Calculated properties

* triclinic Sn(C2H6)(HF)2F2·2H2O in P1: r²SCAN+rVV10 density 2.19 g/cm³, energy above competing phases 60 meV/atom, cohesive energy 3.71 eV/atom
* CaMgNi4 in F-43m: r2SCAN density 5.93 g/cm³, energy above competing phases 7 meV/atom, cohesive energy 3.87 eV/atom, states at Fermi level 0.71 per eV per atom
* monoclinic KNbSe2 (potassium niobium selenide) in P21/m: r²SCAN+rVV10 density 5.24 g/cm³, energy above competing phases 44 meV/atom, cohesive energy 4.44 eV/atom, states at Fermi level 0.27 per eV per atom
* cubic Zr7MnCo12CuSn7 in F-43m: PBEsol density 8.65 g/cm³, energy above competing phases 36 meV/atom, states at Fermi level 0.31 per eV per atom
* rhombohedral Hf5B2CTe2 in R-3m: r2SCAN density 11.35 g/cm³, energy above competing phases 89 meV/atom, cohesive energy 6.46 eV/atom, states at Fermi level 0.38 per eV per atom
* rhombohedral CaTiO3 (calcium titanium oxide) in R-3: r2SCAN density 3.73 g/cm³, cohesive energy 6.46 eV/atom; vs experiment: CaTiO3 (orthorhombic, Pnma): density 4.1 g/cm³
* monoclinic Zr4Nb4Ni intermetallic in C2/m: r2SCAN density 7.54 g/cm³, energy above competing phases 29 meV/atom, cohesive energy 5.98 eV/atom, states at Fermi level 1.31 per eV per atom
* hexagonal ThNb3O6 (thorium niobium oxide) in P6322: r2SCAN density 7.59 g/cm³, energy above competing phases 137 meV/atom, cohesive energy 7.06 eV/atom, states at Fermi level 0.43 per eV per atom
* monoclinic WO2(SeO3) in P21/m: r²SCAN+D4 density 5.83 g/cm³, energy above competing phases 37 meV/atom
* tetragonal BiVTeO6 in P-421m: r2SCAN density 6.39 g/cm³, energy above competing phases 117 meV/atom, cohesive energy 4.56 eV/atom
* orthorhombic Sr3CaCo4N4 (strontium calcium cobalt nitride) in Pmmm: r2SCAN density 4.90 g/cm³, energy above competing phases 17 meV/atom, cohesive energy 4.40 eV/atom
* orthorhombic GeSeS in I212121: r2SCAN density 3.86 g/cm³, energy above competing phases 9 meV/atom; vs experiment: GeSeS (α): density 4 g/cm³